crystal	case	method	remark	result
hydroxylated (-111) face of monoclinic-phase HfO2 bearing 2.3 terminal and 2.3 bridging OH groups per square nanometer	surface Hf atom (bonded to 6 O, and to N of the adsorbate; 1.7 Å below the adsorbate-free surface's top heavy atom; one of 2 alike) beside intact adsorbed Hf(NMe2)4, adsorbate coverage of 0.76 per nm²	PBEsol ΔSCF on r²SCAN+rVV10 geometries	its lab check passed, but had no case like this; at best metastable, as a reacted form is lower; less sure for a transition metal in a compound	Hf 4f7/2 CLS relative to the substrate component -0.06 eV
(101) face of alpha-cristobalite SiO2 carrying 4.9 hydroxyls per square nanometre as single silanols	Hf atom (in Cl3H2Hf2O3; bonded to 2 O and 3 Cl) of the adsorbed product of the step Hf-O-H* + HfCl4 → Hf-O-HfCl3* + HCl (earlier: HfCl4 binds at O-H and loses Cl as HCl, then H2O replaces the grafted group's Cl with OH, releasing HCl (three times)), adsorbate coverage of 0.61 per nm²	HSE06 ΔSCF on r²SCAN+rVV10 geometries	not checked against measurements; the product may have lower forms; less sure for a transition metal in a compound	Hf 4f7/2 binding energy shift relative to Hf bonded to 4 Cl in gas-phase HfCl4 -1.28 eV